Computed values

| Compound | Symmetry | Case | Method | Result |
|---|---|---|---|---|
| (10-10)-oriented trigonal Y3PtZn2 surface | P-3m1, No. 164 | film thickness 8.5 Å | DFT (PBEsol) | E_surf 1.26 J/m^2 |
| Mg2Cd3Te5 | Imm2 | (100) surface, 6.9 Å film | hybrid DFT (HSE06) | ionization potential (IP) 5.95 eV |
| gahnite (zinc aluminate) | - | point defect P(O), 1 of 16 replaced | MACE-MPA-0 (machine-learned potential) | ΔE_sub 7.66 eV |
| tetragonal CoNiCu | P4/nmm, No. 129 | - | SCAN+rVV10 | N(E) within ~0.2 eV of E_F 0.656 states/eV per atom; spin polarization ratio near the Fermi energy -56.58 %; largest atomic spin magnetic moment 1.905 μ_B |